Computed values

formula  symmetry  method  result
LiCuIn2Te4  I-4, #82  r²SCAN  clamped-ion permittivity ε_∞ computed with the r2SCAN functional 8.72
Mg2VO3  I4/mmm, #139  HSE06  E_form -2.69 eV atom⁻¹
CsSbO2  C2/c  HSE06  calculated minimum direct energy gap 3.43 eV; calculated SOC-corrected band gap 3.41 eV
Na2PdO2  Immm, #71  r²SCAN  G-modulus 28 GPa; Young's modulus (Y) 75 GPa